{"formula": "amorphous In-Ga-Zn oxide (In:Ga:Zn = 2:1:1)", "case": "In atom (bonded to 6 O; 3.88 Å from the defect) at interstitial H (charge -1; as a hydroxyl; nearest metals Zn at 2.5 Å, Zn at 2.6 Å, Ga at 2.7 Å, In at 2.8 Å and Ga at 3.0 Å)", "xc": "DFT (r2SCAN)", "remark": "such values missed their lab check, which had only other elements; a learned potential made the glass; the structure isn't a minimum in HSE06; metals trap two of the electrons, and in HSE06 such forms are almost never as stable as charge +1; includes a lasting rearrangement of the glass", "C_Q(¹¹⁵In) [MHz]": -318, "asymmetry parameter η of the electric field gradient tensor": 0.44}
{"formula": "pyrrole adsorbed on amorphous HfO2 with 6.7 OH per nm²", "case": "coverage 0.84 per nm², intact", "xc": "r2SCAN+rVV10", "remark": "one small patch, and a learned potential made the glass", "net charge of the adsorbed species by Bader partitioning [e]": 0.04, "change in vacuum level on adsorption [eV]": -0.16}
{"formula": "hcp Ru", "sg": "P63/mmc", "case": "Co migration by the vacancy mechanism, path: the lowest for long-range travel, on Ru's site, paired with a vacancy of Ru", "xc": "DFT (PBEsol)", "remark": "a rival form or path lies close; this method missed its lab check", "migration volume ΔV_m = ∂E_m/∂P [Å³]": 1.8, "dE_m/dε for in-plane biaxial strain, (001) plane (ε > 0 in tension) [meV/%]": -79, "minimum strain derivative of the migration barrier over orientations, uniaxial stress along [100] (tensile strain positive) [meV/%]": -53, "upper limit over orientations of the slope of hopping barrier versus tensile strain, uniaxial loading along [100] [meV/%]": 13}
{"formula": "N vacancy in the near-interface region of Si3N4 on polar-face GaN", "case": "1.2 Å into the amorphous Si3N4 from interface 1, the Ga face, (0001), of GaN against Si3N4, at a site bonded to 1 Ga + 2 Si", "xc": "TASK", "remark": "one site in one model; the glass itself may hold the carrier; the same calculation in HSE06 missed its lab check", "defect transition level (+1/0) above E_V of GaN [eV]": 2.38, "defect transition level (0/-1) above E_V of GaN [eV]": 2.46}
{"formula": "amorphous In-Zn oxide (In:Zn = 5:1)", "case": "In atom (bonded to 6 O; to 5 O without the defect; 2.63 Å from the defect) at interstitial H (charge -1; as a hydroxyl; nearest metals In at 2.4 Å, In at 2.6 Å, In at 2.6 Å, In at 2.9 Å and In at 3.0 Å)", "xc": "LAK on r2SCAN geometries", "remark": "such values missed their lab check, which had only other elements; a learned potential made the glass; it may ionize in a larger cell; metals trap two of the electrons, and in HSE06 such forms are almost never as stable as charge +1; includes a lasting rearrangement of the glass", "C_Q(¹¹⁵In) [MHz]": 105}
{"formula": "a-SiO2 slab with 4.1 surface OH per nm²", "case": "inhibitor layer of hexamethyldisilazane (bound by SiMe3(NHSiMe3) + H* → SiC3H9* + SiC3H11N), 1.45 nm² cell", "xc": "r2SCAN+rVV10", "remark": "this method missed its lab check on layers' densities and losses; one patch of a glass that a learned potential made; the slab has a lower form", "mean reaction energy of the molecules added between 0 and 0.7 per nm² [eV]": -0.87, "mean reaction energy of the molecules added between 0.7 and 1.4 per nm² [eV]": -0.85, "mean reaction energy of the molecules added between 1.4 and 2.1 per nm² [eV]": -0.63, "mean reaction energy of the molecules added between 2.1 and 2.8 per nm² [eV]": -0.47, "mean reaction energy of the molecules added between 2.8 and 3.4 per nm² [eV]": -0.26}
{"formula": "a-InGaZnO4 cooled at a rate of 3 × 10¹² K/s", "case": "Ga atom (bonded to 4 O; 2.87 Å from the defect) at an O vacancy holding one H (charge +1; as H on metal; the missing O was bonded to 1 Ga and 2 Zn; nearest metals Ga at 1.5 Å, Zn at 2.0 Å, Zn at 2.6 Å, Ga at 2.9 Å and Ga at 2.9 Å)", "xc": "LAK on r2SCAN geometries", "remark": "such values missed their lab check; a learned potential made the glass; includes a lasting rearrangement of the glass", "NQCC C_Q for Ga-71 [MHz]": -13.6}
{"formula": "a-Ta2O5 slab with 4.7 surface OH per nm²", "case": "reaction MoCl5 → MoCl4* + Cl* at a full inhibitor layer of butanethiol (bound by BuSH + OH* → C4H9S* + H2O; 3.1 per nm²), 1.27 nm² cell, gas at 10 Pa", "xc": "transition-state theory on r2SCAN+rVV10", "remark": "not checked against measurements; an unconfirmed saddle; one patch of a glass that a learned potential made; the slab has a lower form; with estimated vibrations", "log₁₀ of the Arrhenius prefactor for the surface reaction starting from the adsorbed state, in s⁻¹, at 400 °C": 13.5, "log10 k_fwd (k_fwd in s⁻¹, adsorbed reactant) at 400 °C": 6.9}
{"formula": "gas-phase dissociation P(iPr)Cl2 → P(iPr)Cl + Cl", "xc": "PBE0-D3(BJ)//ωB97X-D3(BJ)", "remark": "not checked against measurements", "BDE at 0 K [eV]": 3.45}
{"formula": "reaction Al(EtCp)I2* → AlI2* + (EtCp)* on Al/Co-terminated CoAl(110)", "xc": "rev-vdW-DF2", "remark": "this method missed its lab check; the program warned about an electronic state; the barrier may be far too high, as the path may not begin at the reactant's lowest pose", "energy of the activated complex relative to the reactant in the gas phase [eV]": -2.78}
{"formula": "amorphous In-Ga-Zn oxide (In:Ga:Zn = 5:1:6)", "case": "Zn atom (bonded to 5 O; 3.98 Å from the defect) at an O vacancy (charge 0; the missing O was bonded to 1 In, 1 Ga and 2 Zn; nearest metals Ga at 1.5 Å, In at 2.0 Å, Zn at 2.1 Å, Zn at 2.8 Å and Zn at 2.9 Å)", "xc": "LAK on r2SCAN geometries", "remark": "such values missed their lab check; a learned potential made the glass", "⁶⁷Zn NMR quadrupolar coupling parameter C_Q [MHz]": 17.3}
{"formula": "clean (110) surface of molybdenum", "case": "reaction Mo(cht)(CO)3 → Mo(cht)(CO)3* (between the inhibitors; Mo(cht)(CO)3 = tricarbonyl(cycloheptatriene)molybdenum) at a full inhibitor layer of ethanol (bound by EtOH → C2H5O* + ½ H2; 5.9 per nm²), 1.54 nm² cell", "xc": "r2SCAN+rVV10", "remark": "not checked against measurements; the inhibitors move aside, over an unknown barrier", "reaction energy to the adsorbed products, relative to the separated reactants [eV]": -2.95}